First-principles data

| Formula | Symmetry | Theory | Result |
|---|---|---|---|
| CuNi$_{5}$S$_{8}$ | F-43m, cubic | r2SCAN meta-GGA | unscreened plasma energy of the conduction electrons 2.34 eV; energy of the lowest plasmon mode 21.54 eV; −ε′/ε″ (633 nm) 0.16; α$_{s}$ (opaque sample) 47 %; visible light transmission (VLT) through a 10 nm film 30 %; mean imaginary part of the interband dielectric function from 800 to 2500 nm 27 |
| Ca$_{2}$PdBi$_{2}$ | C2/m, monoclinic | r²SCAN+rVV10 | Bader partial charge averaged over Ca sites 1.38 e; Bader partial charge averaged over Pd sites -0.88 e; Bader partial charge averaged over Bi sites -0.94 e |
| Th3AsN3 | R-3 | r2SCAN meta-GGA | distance to the convex hull 3 meV per atom; E$_{coh}$ 6.83 eV atom⁻¹; density 8.86 g cm⁻³; formation enthalpy with spin-orbit coupling -1.822 eV atom⁻¹ |
| Sc$_{2}$Hf$_{2}$Ir$_{3}$ | R-3m, rhombohedral | r2SCAN meta-GGA | density of states at the Fermi level with spin-orbit coupling 0.31 per eV per atom; E$_{coh}$ (SOC) 6.63 eV atom⁻¹ |